Computed values

Compound	Space group	Method	Formation energy per atom [eV atom⁻¹]
K2MnAlF7	Imma	PBE+U	-3.40
NaSbTe2	R-3m	BLYP	-0.52